First-principles data

Task: estimate the DFT-HSE06 result for At2Br (#5).
Answer: computed E_gap 1.49 eV